transition-state theory on RPBE with r2SCAN+rVV10's prefactor run on a single Sb adatom at an A step (with a square microfacet) of Cu(111) (remark: the same calculation in r2SCAN+rVV10 missed its lab check on barriers; the prefactor is assumed, and may be tenfold off; only a scale, as the barrier is under 3 kT) finished: rate per path of descending the step by exchange (250 °C) = 1.4e+11 s⁻¹, rate per path of descending the step by exchange (400 °C) = 2.4e+11 s⁻¹
r2SCAN meta-GGA run on amorphous indium-zinc oxide (5:1 In:Zn), O atom (bonded to 3 In and 1 Zn; to 4 In without the defect; 3.76 Å from the defect) at interstitial H (charge -1; as a hydroxyl; nearest metals Zn at 2.4 Å, In at 2.6 Å, In at 2.6 Å, In at 2.7 Å and In at 2.9 Å) (remark: not checked against measurements; a learned potential made the glass; metals trap two of the electrons, and in HSE06 such forms are almost never as stable as charge +1; includes a lasting rearrangement of the glass; without the cell's charged background, about 0.2 eV higher per unit of positive charge; with the core hole its sign may differ) finished: initial-state O 1s binding-energy shift (relative to its element's mean in the defect-free film) = -0.82 eV, initial-state O 1s binding-energy shift (relative to the same atom without the defect) = -0.51 eV
r2SCAN on r2SCAN+rVV10 geometries run on clean β-Si₃N₄(0001) surface, intact adsorbed NF3, coverage 0.67 × 10¹⁴ cm⁻² (remark: the surface is metastable, as it has a lower form; at best metastable, as a reacted form is lower) finished: shift of the vacuum level by the adsorbate (relative to the adsorbate-free surface) = -0.38 eV
r2SCAN meta-GGA run on TiSi2 [Cmcm], interstitial P, another low site, P takes a site of Si and pushes that atom out, P next to 3 Si and 4 Ti, host Si displaced off the lattice sites, 0.38 Å from the nearest ideal Si site finished: vibrational energy ħω of P in the fixed host (lowest of three modes) = 28 meV, vibrational energy ħω of P in the fixed host (middle of three modes) = 35 meV, vibrational energy ħω of P in the fixed host (highest of three modes) = 50 meV
r2SCAN meta-GGA run on wurtzite-type GaN with zinc substituted on 25% and tin on 25% of the cation sites, zero pressure, single Ga₂₄Zn₁₂Sn₁₂N₄₈ SQS realization, uniform (no nucleation or domain walls) switching through the layered hexagonal structure (remark: not checked against measurements) finished: switching barrier = 354.3 meV per formula unit, energy of the reversed state relative to the start, with the dopants left in place = 1.1 meV per formula unit, spontaneous polarization (half the charge switched along c) = 125.1 μC/cm²
r2SCAN meta-GGA run on CMo [P-6m2, No. 187], nickel hopping between interstitial positions (remark: not checked against measurements) finished: migration barrier (within the (001) plane) = 2.75 eV, upper bound on the migration barrier (in all three dimensions) = 4.45 eV, solution energy at the highest saddle (against bulk Ni) = 7.75 eV
rev-vdW-DF2//r2SCAN+rVV10 run on clean NiO(100), reaction NiCl2(NH3)* + 2 H* (on O) → Ni vacancy holding 2 H + NiCl2(NH3)(g) at a top Ni atom (originally bonded to 5 O), simulation cell with a 1.38 nm² cross-section parallel to the surface (remark: not checked against measurements) finished: desorption energy of the etch product = 2.39 eV
transition-state theory with Eckart tunneling on ωB97M-V//ωB97X-D3(BJ) run on the gas-phase protolysis NiCp2 + HBr → NiCpBr + CpH (remark: this method missed its lab check on rates; part of the path wasn't followed, so the barrier may be higher) finished: log10 of the rate constant in cm³ molecule⁻¹ s⁻¹ (100 °C, high-pressure limit) = -22.2, log10 of the rate constant in cm³ molecule⁻¹ s⁻¹ (200 °C, high-pressure limit) = -20.2, log10 of the rate constant in cm³ molecule⁻¹ s⁻¹ (300 °C, high-pressure limit) = -18.8, log10 of the rate constant in cm³ molecule⁻¹ s⁻¹ (400 °C, high-pressure limit) = -17.9
PBEsol ΔSCF on r2SCAN+rVV10 geometries run on uncovered (110) face of tungsten, O atom (in C4H10O2P; bonded to P, and to W of the surface; accepting an H bond from O) of reacted BuPO3H2 (split into C4H10O2P (on W) and OH (on W)), coverage 0.67 × 10¹⁴ cm⁻² (remark: not checked against measurements; other products may be lower) finished: core-level O 1s binding-energy shift (relative to O bonded to P in gaseous BuPO3H2, after adding the adsorbate-free surface's work function) = -0.80 eV
PBE0-D3(BJ)/SMD//B3LYP-D4 with 12 explicit outer waters run on loss of H⁺ from [Mg(NO₃)(H₂O)₅]⁺ to give [Mg(NO₃)(OH)(H₂O)₄] in water, ligand, in any protonation state: nitrate (remark: the same calculation in ωB97M-V/SMD missed its lab check; the method's mean absolute error on like measurements is 2.2 log units) finished: pKa at 25 °C = 6.3
r2SCAN ΔSCF on r2SCAN+rVV10 geometries run on clean β-Ga₂O₃(010) surface, Si atom (in C6H16NSi; bonded to 2 H and N, and to 2 O of the surface) of reacted SiH3(NiPr2) (split into C6H16NSi (on Ga and O) and H (on Ga)), coverage 0.73 × 10¹⁴ cm⁻² (remark: its lab check passed, but had no case like this; the surface is metastable, as it has a lower form; other products may be lower) finished: core-level Si 2p3/2 binding energy (from the vacuum level of the adsorbate-free surface, calibrated to one measured line) = 107.95 eV
RPBE//rev-vdW-DF2 run on reaction Al(EtCp)* → Al* + (EtCp)* on Al/Ru-terminated RuAl(110) (remark: the barrier may be too low, as DFT didn't follow the whole path; DFT didn't follow the whole path) finished: activation barrier from the adsorbed reactant = 1.03 eV, energy of the transition state relative to the gas-phase reactant = -1.06 eV
HSE06 hybrid DFT run on monoclinic ZrO2 [P21/c], Pd on Zr's site, charge -3, spin 1/2, about C1 symmetry, nucleus: Zr with 7 O at 2.06 to 2.32 Å, 2.93 Å from the atom with the most spin (remark: hardly checked against measurements for such a metal; the isotropic part lacks core polarization) finished: axial ⁹¹Zr hyperfine coupling b (A∥ = a + 2b) = -0.24 MHz
ωB97X-D3(BJ) run on gas-phase proton-transfer reaction IrF₆ + CH₃SH → Ir(CH₃S)F₅ + HF (remark: spin-contaminated; a ground state's spin is unsure) finished: Ir-S distance (new bond in the first product) = 2.30 Å, Ir-S Mayer bond order (new bond in the first product) = 0.83, Hirshfeld charge on the Ir in the first product = 0.62 e
DFT (PBEsol) run on rutile TiO₂ codoped with 1 Zn_Ti and 2 F_O per 16 f.u., lowest-energy arrangement identified, zero stress, space group Cm (No. 8), axes of the ideal rutile cell with a ≤ b (remark: the same calculation in PBEsol on the r2SCAN+rVV10 structure missed its lab check) finished: optical permittivity along a = 6.70, optical permittivity along b = 6.70, optical permittivity along c = 8.06
r2SCAN ΔSCF run on wurtzite AlN [P63mc], O on N's site next to Zn on Al's site, charge 0, atom: O with 3 Al at 1.87 to 1.88 Å and 1 Zn at 2.25 Å, part of the defect (remark: such values missed their lab check) finished: core-level O 1s binding-energy shift (relative to O on N's site at charge +1) = -1.16 eV, initial-state part of the O 1s shift (relative to O on N's site at charge +1) = -1.16 eV, final-state (screening) part of the O 1s shift (relative to O on N's site at charge +1) = 0.00 eV